Computed values

| Compound | Space group | Case | Functional | Remark | Result |
|---|---|---|---|---|---|
| Y2CN2O2 | P-3m1, trigonal | in the Lu2CN2O2 lattice | r2SCAN | - | calculated lowest direct band-gap energy E_dir 4.539 eV |
| Ba6Sr2MgCa3 | Imm2, orthorhombic | - | r2SCAN | - | isotropic aggregate VS 1.448 km/s; Debye temperature ΘD from the average sound velocity 128.0 K |
| InB4N4P | R3m, rhombohedral | - | r2SCAN | - | mean atomic volume 9 A^3/atom |
| Lu2C3N6 | R32, rhombohedral | +1.5% equibiaxial strain in (10-10) | r2SCAN | - | energy relative to the unstrained structure 3.824 meV/atom; mean in-plane normal stress in the tension-positive convention 2.743 GPa |
| ordered PbGe0.5Sn0.5 | R-3m, rhombohedral | - | r2SCAN | - | D(E) averaged from about 0.4 eV below to about 0.4 eV above EF 0.193 states/eV per atom |
| TaNbAsSb | Pc, monoclinic | - | r2SCAN | - | frequency of the lowest Γ-point optical mode (negative values denote imaginary frequencies) 84.78 1/cm |
| Gd3GaO | P-4m2 | on the lattice of Gd3AlO | HSE06 | - | total magnetic moment per atom 0.0 μ_B/atom |
| Sr3Sc2O5Te | P4/mmm, tetragonal | - | r2SCAN | - | photon energy at which the absorption coefficient reaches 10 μm⁻¹ 4.144 eV; reflectance at 589 nm 15.35 %; index of refraction at 589 nm 2.288; imaginary part of the refractive index at 589 nm 0.000; index of refraction at 193 nm 2.405; imaginary part of the refractive index at 193 nm 1.494 |
| Hf2TiPt9 | P-3m1, trigonal | -1.5% equibiaxial strain in (0001) | PET-OMAD-S (machine-learned potential) | - | frequency of the lowest Γ-point optical mode (negative values denote imaginary frequencies) 79.32 1/cm |
| RaGa2H6 | R3m, rhombohedral | - | PBEsol | - | mean atomic volume 17 A^3/atom |
| CaZn3O4 | R-3m, rhombohedral | - | PET-OMat-S (machine-learned potential) | without LO-TO splitting | top zone-centre optical mode 517 1/cm |
| ScGa2AlN4 | P-4m2 | -2% biaxial strain in the (110) plane | MN15-L | - | calculated Eg 2.8 eV |
| FeCo3Pd2 | P2/m | - | HISS | doubtful: the cell isn't fully relaxed | total magnetic moment per atom 1.8 μ_B/atom |
| L1₂-ordered Pt3Ag | - | -0.8% uniaxial deformation along [001] | r2SCAN | - | frequency of the lowest Γ-point optical mode (negative values denote imaginary frequencies) 118.2 1/cm |
| chalcopyrite ZnSiP2 | I-42d | +0.8% uniaxial strain along [100] | r2SCAN | - | mean atomic volume 19 A^3/atom |
| SrLaAu2P2 | P-3m1, trigonal | -3.6% uniaxial deformation along [11-20] | WC | without LO-TO splitting | top zone-centre optical mode 292 1/cm |
| LiZnSn | F-43m, cubic | - | rev-vdW-DF2 | - | mean atomic volume 19 A^3/atom |
| Hf2PdAu3 | P4mm, tetragonal | - | WC | - | calculated Eg 0.0 eV |
| Be2SnSiP4 | I-4, tetragonal | - | PET-OMAD-S (machine-learned potential) | - | mean atomic volume 18 A^3/atom |
| ordered MgS0.8Te0.2 | I-4m2, tetragonal | - | PBEsol | - | calculated Eg 1.6 eV |
| Te2Se | R3m, rhombohedral | +1.2% equibiaxial strain in (0001) | r2SCAN+D3(BJ) | - | frequency of the lowest Γ-point optical mode (negative values denote imaginary frequencies) 74.97 1/cm |
| Na2SrO2 | P-3m1 | - | SevenNet-l3i5 (machine-learned potential) | - | formation energy -1.8 eV atom⁻¹ |
| Hg2Zn3S2Se3 | R3m, rhombohedral | - | r2SCAN | - | lattice constant a 4.056 Å; cell length c 50.47 Å; ρ_calc 6.225 g/cc; average nearest-neighbour interatomic distance 2.445 Å |
| In2SnSTe2 | P3m1, trigonal | - | HSE06 | - | formation energy -0.3 eV atom⁻¹ |